compound, case, method, remark, ionization potential (IP) [eV]
Pt3S3Te2Se, "2D sheet, in-plane strain: +1%, biaxial", r2SCAN+rVV10, doubtful, 5.24
ZrSSe, 2D sheet, LDA, -, 5.89